DFT results

We ran r2SCAN+rVV10 on the band of the rock of CH2 bonded to two C (mixed with the Si-O stretch of OH bonded to Ir and Si; bend of CH bonded to two C and Ir; the 2nd highest in wavenumber of 5 such; one mode per cell) at the reacting site after the step O-H* + Ir(EtCp)(cod) → O-Ir(cod)* + EtCpH (cod = 1,5-cyclooctadiene) on α-cristobalite SiO2(101) with 4.9 single silanols per nm² (1.6 nm² cell) (remark: such values missed their lab check in r2SCAN+rVV10; the product may have lower forms) and found that its harm. freq. is 853 cm^-1. When the band of the antisymmetric C-H stretch of CH3 bonded to C (mixed with the antisymmetric C-H stretch of CH2 bonded to C and Zn; the lower in wavenumber of 2 such; 3 modes per cell) at the reacting site after the step ZnEt2 → ZnEt* + Et* on O/Ru(0001) at θ = 1/4 ML, hcp hollow sites, (2×2) (supercell cross-section 1.0 nm²) is calculated with rev-vdW-DF2 (remark: such values missed their lab check in r2SCAN+rVV10; the product may have lower forms), the harmonic vibrational frequency (intensity-weighted average) is 2968 cm^-1. We ran r2SCAN+rVV10 on the band of the bend of SiH bonded to Ge and two Si (2 modes per cell) at the reacting site after the step BH3(g) → BH2* + H* (at two bonded surface atoms (bare Ge and bare Ge)) on Si(110) covered with hydrogen except at the reacting site (supercell cross-section 1.3 nm²) (remark: the product may have lower forms) and found that its harmonic vibrational frequency (intensity-weighted average) is 627 cm^-1 and its harmonic frequency with H replaced by D is 473 cm^-1. When the band of the Al-O stretch of O bonded to Al, C and two Mo (mixed with the rock of CH3 bonded to C; skeletal bend at Mo bonded to Al, 10 Mo and O; the lower in wavenumber of 2 such; one mode per cell) at the reacting site after the step AlMe2(OiPr) → AlMe(OiPr)* + Me* on clean Mo(110) surface (supercell cross-section 1.1 nm²) is calculated with rev-vdW-DF2 (remark: such values missed their lab check in r2SCAN+rVV10; the product may have lower forms), the harm. freq. is 413 cm^-1. When a nearest-neighbor Te_As–C_As pair in CuAu-I ordered In₀.₅Ga₀.₅As (In and Ga in alternate (001) planes (the real alloy is mostly random), charge 0, Cs symmetry, local vibrational mode: the highest of 3, mainly a stretch of Ga-C) is calculated with PBEsol at r2SCAN's lattice, the harmonic frequency calculated in the 64-atom host supercell with one k-point is 573 cm^-1. We ran PBEsol at r2SCAN's lattice on N on O's site next to interstitial H in MgO (Fm-3m) (charge +1, Cs but nearly C3v symmetry, local vibrational mode: the 3rd highest of 3, a bend or wag of H across its bond to N) and found that its harm. freq. is 1034 cm^-1. We ran rev-vdW-DF2 on the band of the antisymmetric Pt-C stretch of CH3 bonded to Pt (one mode per cell) at the reacting site after the step Pt(MeCp)Me3 → C9H15Pt* + H* (Pt(MeCp)Me3 dissociates at a C-H bond of the ring's methyl) on (2×2)-O/Ir(111), 0.25 ML in fcc hollow sites (supercell cross-section 1.0 nm²) (remark: such values missed their lab check in r2SCAN+rVV10; the product may have lower forms) and found that its harm. freq. is 540 cm^-1. We ran DFT-PBEsol on the band of the bend of GeH bonded to Ge and two Si (2 modes per cell) at the reacting site before the step O-H* + MoO2Cl2 → O-MoO2Cl* + HCl on Si₀.₅Ge₀.₅(100) decorated with OH on each dimer's Si atom and H on its Ge atom, zigzag along the row (supercell cross-section 1.2 nm²) (remark: one random arrangement of the alloy) and found that its harmonic vibrational frequency (intensity-weighted average) is 535 cm^-1. We ran rev-vdW-DF2 on the band of the bend of OH bonded to two Hf (the 3rd highest in wavenumber of 4 such; one mode per cell) at the reacting site after the step O-H* + SiH3(NSi2H6) → O-SiH3* + disilazane on hydroxylated (1̄11) surface of monoclinic HfO₂ with 2.3 terminal OH/nm² and 2.3 bridging OH/nm² (supercell cross-section 1.3 nm²) (remark: such values missed their lab check in r2SCAN+rVV10; the product may have lower forms) and found that its harm. freq. is 864 cm^-1. We ran RPBE at r2SCAN's lattice on a C interstitial paired with substitutional vanadium on the Si site in 4H-SiC (4H polytype, charge +3, Cs symmetry, local vibrational mode: the 3rd highest of 4, mostly of atoms other than the defect's C, in a phonon gap) (remark: its lab check passed, but had no case like this) and found that its harm. freq. is 674 cm^-1. We ran r2SCAN+rVV10 on the band of the bend of OH bonded to Hf and In (the higher in wavenumber of 2 such; one mode per cell) at the reacting site after the step O-HfCl3* + H2O → O-HfCl2(OH)* + HCl (earlier: HfCl4 binds at O-H and loses Cl as HCl) on amorphous InGaZnO₄ surface carrying 6.9 × 10¹⁴ OH/cm² (supercell cross-section 1.2 nm²) (remark: such values missed their lab check in r2SCAN+rVV10; one small patch, and a learned potential made the glass; other bonds also changed, which the equation doesn't show; the product may have lower forms) and found that its harm. freq. is 885 cm^-1 and its harmonic frequency with H replaced by D is 671 cm^-1. When the band of the C-O stretch of CO bonded to Al (mixed with the C-O stretch of CO bonded to Ru; one mode per cell) at the reacting site after the step Ru(dmbd)(CO)3 → Ru(dmbd)(CO)2* + CO* (dmbd = 2,3-dimethylbutadiene) on clean Al(111) surface (supercell cross-section 1.1 nm²) is calculated with rev-vdW-DF2 (remark: such values missed their lab check in r2SCAN+rVV10; the product may have lower forms), the harm. freq. is 1921 cm^-1.